First-principles data

tetragonal ordered Hg$_{0.8}$Cd$_{0.2}$Te$_{0.2}$S$_{0.8}$ (No. 82), start: HSE06; G0W0@HSE06; smallest direct quasiparticle gap from G0W0 on top of HSE06: 0.78 eV; minimum direct gap minus fundamental gap (G0W0 on HSE06): 0.00 eV